DFT results

| Formula | Symmetry | Case | Functional | Remark | Result |
|---|---|---|---|---|---|
| HfTiS4 | P-3m1 | +3.6% biaxial strain in the (0001) plane | r²SCAN+D3(BJ) | - | lattice constant a 3.650 Å; lattice constant c 11.34 Å; density 4.501 g/cm³; mean distance to the nearest neighbour 2.509 Å; shortest distance from Hf to its first shell of neighbours 2.541 Å; longest distance from Hf to its first shell of neighbours 2.541 Å |
| Hf1 Sb1 Zr1 | C2/c | - | optB88-vdW | - | density of states within about 0.4 eV of the Fermi level 0.687 states/eV per atom |
| Mn2CdHgS3Se | Pm | - | GGA-PBEsol | not the ground state; without LO-TO splitting | highest zone-center phonon frequency 293 cm-1 |
| Sn3TeSe8 | R-3m | +2.25% shear strain between [11-20] and [0001] | vdW-DF-cx | - | density of states within about 0.4 eV of the Fermi level 0.272 states/eV per atom; energy relative to the unstrained cell 0.094 meV/atom; shear stress 0.255 GPa |